{"formula": "ordered Hf0.5Zr0.5Se2", "sg": "C2/m, #12", "case": "freestanding sheet, 2-layer slab", "xc": "PBE+D3(BJ)", "mean nearest-neighbor separation [angstrom]": 2.672, "thickness d from the bottommost to the topmost atom [angstrom]": 9.268, "average interlayer distance d [angstrom]": 6.081}
{"formula": "Sc2O3", "sg": "C2/m", "case": "(100) surface, 16.9 Å film", "xc": "PBEsol", "mean nearest-neighbor separation [angstrom]": 2.031, "slab thickness d between the centres of the outermost atoms [angstrom]": 15.52, "minimum nearest-neighbour distance [angstrom]": 1.985}
{"formula": "KSnAs", "sg": "P63mc, #186", "case": "(10-10) facet, 14.2 Å thick", "xc": "r2SCAN", "mean nearest-neighbor separation [angstrom]": 2.891, "slab thickness d between the centres of the outermost atoms [angstrom]": 14.38, "minimum nearest-neighbour distance [angstrom]": 2.634}
{"formula": "L12 Co3Pt", "case": "(111) facet, 6.2 Å thick", "xc": "PBEsol", "mean nearest-neighbor separation [angstrom]": 2.478, "slab thickness d between the centres of the outermost atoms [angstrom]": 4.186, "minimum nearest-neighbour distance [angstrom]": 2.448}
{"formula": "Si2CGe", "sg": "P3m1, #156", "case": "(11-20) facet, 8.5 Å thick", "xc": "PBEsol", "mean nearest-neighbor separation [angstrom]": 2.009, "slab thickness d between the centres of the outermost atoms [angstrom]": 8.334, "minimum nearest-neighbour distance [angstrom]": 1.825}
{"formula": "BaScGa8", "sg": "C2/m, #12", "case": "(010) facet, 9.2 Å thick", "xc": "PBEsol", "mean nearest-neighbor separation [angstrom]": 2.672, "slab thickness d between the centres of the outermost atoms [angstrom]": 7.056, "minimum nearest-neighbour distance [angstrom]": 2.527}
{"formula": "PbGeCSi", "sg": "P3m1, #156", "case": "(11-20) facet, 7.6 Å thick", "xc": "PBEsol", "mean nearest-neighbor separation [angstrom]": 2.067, "slab thickness d between the centres of the outermost atoms [angstrom]": 6.865, "minimum nearest-neighbour distance [angstrom]": 1.765}
{"formula": "TiVGeSi3", "sg": "C2, #5", "case": "(100) facet, 8.3 Å thick", "xc": "PBE", "mean nearest-neighbor separation [angstrom]": 2.508, "slab thickness d between the centres of the outermost atoms [angstrom]": 6.577, "minimum nearest-neighbour distance [angstrom]": 2.460}
{"formula": "GeS", "sg": "R3m, #160", "case": "(11-20) facet, 5.6 Å thick", "xc": "PBEsol", "mean nearest-neighbor separation [angstrom]": 2.346, "slab thickness d between the centres of the outermost atoms [angstrom]": 3.563, "minimum nearest-neighbour distance [angstrom]": 2.222}
{"formula": "SO6I2", "sg": "C2/c, #15", "case": "freestanding sheet, 1 layer thick", "xc": "PBE+D3(BJ)", "mean nearest-neighbor separation [angstrom]": 1.723, "thickness d from the bottommost to the topmost atom [angstrom]": 1.811, "unit-cell edge length a [angstrom]": 4.676, "lattice parameter b [angstrom]": 15.32}
{"formula": "BaAg2SnS4", "sg": "I222", "case": "(001) surface, 12.5 Å film", "xc": "PBE", "mean nearest-neighbor separation [angstrom]": 2.543, "slab thickness d between the centres of the outermost atoms [angstrom]": 11.12, "minimum nearest-neighbour distance [angstrom]": 2.389}
{"formula": "ScHf3", "case": "thin (0001)-oriented layer, thickness ~10 Å, Cd replacing the outermost Hf atoms", "xc": "PBE", "mean nearest-neighbor separation [angstrom]": 3.004, "thickness d from the bottommost to the topmost atom [angstrom]": 7.592, "substituent–host nearest-neighbor distance in the film [angstrom]": 3.018}
{"formula": "Cu2Sb-type Mn2As", "case": "(001) facet, 12.6 Å thick", "xc": "PBE", "mean nearest-neighbor separation [angstrom]": 2.476, "slab thickness d between the centres of the outermost atoms [angstrom]": 10.28, "minimum nearest-neighbour distance [angstrom]": 2.431}
{"formula": "InAlNSb", "sg": "P3m1", "case": "(11-20) surface, 3.9 Å film", "xc": "PBEsol", "mean nearest-neighbor separation [angstrom]": 2.065, "slab thickness d between the centres of the outermost atoms [angstrom]": 3.289, "minimum nearest-neighbour distance [angstrom]": 1.787}
{"formula": "VTaO4", "sg": "I-4m2, #119", "case": "(100) facet, 5.8 Å thick", "xc": "PBEsol", "mean nearest-neighbor separation [angstrom]": 1.894, "slab thickness d between the centres of the outermost atoms [angstrom]": 4.774, "minimum nearest-neighbour distance [angstrom]": 1.825}
{"formula": "GaTeCl", "sg": "Pnnm", "case": "sheet, 1 layer", "xc": "PBE+D3(BJ)", "mean nearest-neighbor separation [angstrom]": 2.362, "thickness d from the bottommost to the topmost atom [angstrom]": 5.235, "unit-cell edge length a [angstrom]": 4.109, "lattice parameter b [angstrom]": 5.760}
{"formula": "TiMo", "sg": "Cmme, #67", "case": "(010) facet, 4.5 Å thick", "xc": "LDA", "mean nearest-neighbor separation [angstrom]": 2.568, "slab thickness d between the centres of the outermost atoms [angstrom]": 2.153, "minimum nearest-neighbour distance [angstrom]": 2.564}
{"formula": "ordered Mg2Si0.5Ge0.5", "sg": "P4/mmm, #123", "case": "(101) facet, 3.6 Å thick", "xc": "LDA", "mean nearest-neighbor separation [angstrom]": 2.673, "slab thickness d between the centres of the outermost atoms [angstrom]": 1.540, "minimum nearest-neighbour distance [angstrom]": 2.671}
{"formula": "Si5CGe4", "sg": "R3m, #160", "case": "(11-20) facet, 7.5 Å thick", "xc": "PBEsol", "mean nearest-neighbor separation [angstrom]": 2.247, "slab thickness d between the centres of the outermost atoms [angstrom]": 6.783, "minimum nearest-neighbour distance [angstrom]": 1.876}
{"formula": "BiSbTe3", "sg": "R3m, #160", "case": "freestanding sheet, 3-layer slab", "xc": "r2SCAN+D3(BJ)", "mean nearest-neighbor separation [angstrom]": 3.057, "thickness d from the bottommost to the topmost atom [angstrom]": 28.28, "average interlayer distance d [angstrom]": 10.42}
{"formula": "ordered Cd0.2Zn0.8Se", "sg": "I-4m2, #119", "case": "(100) facet, 6.1 Å thick", "xc": "PBEsol", "mean nearest-neighbor separation [angstrom]": 2.425, "slab thickness d between the centres of the outermost atoms [angstrom]": 4.547, "minimum nearest-neighbour distance [angstrom]": 2.387}
{"formula": "In4TeSeS2", "sg": "Cm", "case": "sheet, 1 layer", "xc": "PBE+D3(BJ)", "mean nearest-neighbor separation [angstrom]": 2.597, "thickness d from the bottommost to the topmost atom [angstrom]": 5.660, "unit-cell edge length a [angstrom]": 4.028, "lattice parameter b [angstrom]": 6.930}
{"formula": "hexagonal WN", "sg": "P-6m2, #187", "case": "(11-20) facet, 5.7 Å thick", "xc": "PBEsol", "mean nearest-neighbor separation [angstrom]": 2.092, "slab thickness d between the centres of the outermost atoms [angstrom]": 4.103, "minimum nearest-neighbour distance [angstrom]": 2.072}
{"formula": "BaSn", "sg": "Cmcm, #63", "case": "(001) facet, 11.8 Å thick", "xc": "PBE", "mean nearest-neighbor separation [angstrom]": 3.309, "slab thickness d between the centres of the outermost atoms [angstrom]": 9.838, "minimum nearest-neighbour distance [angstrom]": 2.915}